First-principles data

According to DD-PBE0 on HSE06 geometries, a C–C defect pair (C_{i}–C_{i}) in Si (charge -1, spin 1/2, about Cs symmetry, nucleus: Si with 4 Si at 2.32 to 2.36 Å, 3.43 Å from the atom with the most spin, mean of 2 alike) has a N↑ − N↓ in the atom's Voronoi cell of 0.036 electrons.